DFT results

t-phase HfO2 (P42/nmc) doped with 6.25% La (cation-site basis) and 3.12% F (anion-site basis), relaxed lattice parameters and positions (zero stress), one Hf30La2O62F2 SQS, no configurational averaging by HSE06 on r2SCAN+rVV10 geometries (remark: not checked against measurements) -> calculated band gap (counting any defect levels) 6.27 eV
Mg-doped m-Hf0.5Zr0.5O2 (P21/c), 3.12 cat% Mg, with 1.56% compensating O vacancies, coherent with the (111) plane of the polar phase at +1% biaxial strain, in its own most stable orientation, one SQS supercell (Zr16Hf15MgO63) by HSE06 on r2SCAN+rVV10 geometries (remark: not checked against measurements) -> calculated band gap (counting any defect levels) 5.30 eV
magnesium-doped wurtzite ZnO (16.7% of cation sites), (0001) layer under equibiaxial strain of 0%, one Zn40Mg8O48 special quasi-random cell, domain-wall-free polarity inversion through the h-BN-like layered structure by HSE06 on r2SCAN+rVV10 geometries -> calculated band gap (at the transition state) 3.30 eV
scandium-doped wurtzite AlN (33.3% of cation sites), (0001) film, -1% biaxial strain, one Al32Sc16N48 SQS by DFT (LDA) (remark: the same calculation in HSE06 missed its lab check) -> calculated band gap (counting any defect levels) 3.37 eV
Ca-doped m-HfO2 (P21/c), 6.25 cat% Ca, with 3.12% compensating O vacancies, relaxed lattice parameters and positions (zero stress), one Hf30Ca2O62 SQS, no configurational averaging by DFT-PBEsol (remark: not checked against measurements) -> calculated band gap (counting any defect levels) 3.56 eV
polar orthorhombic (Pca21) Hf0.5Zr0.5O2 with In on 12.5% of the cation sites and Nb on 12.5% of the cation sites, stress-free, one quasi-random Hf12Zr12In4Nb4O64 cell, lowest unconstrained path found for polarization reversal in 32 formula units by HSE06 on r2SCAN+rVV10 geometries -> calculated band gap (at the transition state) 4.75 eV
a 3-layer stack of WSi2N4 in AbBcBbA BcCaCcB CaAbAaC stacking, sites lettered from the bottom, anions in capitals by optB86b-vdW (remark: not checked against measurements) -> calculated band gap 1.79 eV
polar orthorhombic ZrO2 (space group 29) with cation-site Sc at 6.25% and compensating O vacancies on 1.56% of the O sublattice, ε = -1% (biaxial), (111) film, Zr30Sc2O63 SQS supercell, uniform P reversal, oxygen moving across the cation planes via a Pbcm structure by HSE06 on r2SCAN+rVV10 geometries -> calculated band gap (at the transition state) 4.74 eV
Sc/F co-substituted polar orthorhombic HfO2, Sc at 12.5% of the cation sublattice and F at 6.25% of the anion sublattice, relaxed lattice parameters and positions (zero stress), one Hf28Sc4O60F4 SQS, no configurational averaging by DFT (r2SCAN) (remark: not checked against measurements) -> calculated band gap (counting any defect levels) 4.89 eV
cubic zincblende Ga0.75Sc0.25N having O on 6.25% of its anion sites and compensating vacancies on 2.08% of its cation sites, relaxed lattice parameters and positions (zero stress), one Ga35Sc12N45O3 SQS, no configurational averaging by DFT (LDA) (remark: the same calculation in HSE06 missed its lab check) -> calculated band gap (counting any defect levels) 1.67 eV
ZrO2 in the antipolar orthorhombic phase, space group Pbca (No. 61), pinned to the (001) surface mesh of the polar phase at +2% biaxial strain, own lowest-energy film orientation by DFT (r2SCAN) (remark: not checked against measurements) -> calculated band gap 4.24 eV
magnesium- and titanium-codoped wurtzite Al0.75Sc0.25N, with 8.33% and 8.33% of cation sites occupied, respectively, relaxed lattice parameters and positions (zero stress), one Al28Sc12Ti4Mg4N48 SQS, no configurational averaging by hybrid DFT (HSE06) (remark: this method missed its lab check) -> calculated band gap (counting any defect levels) 3.19 eV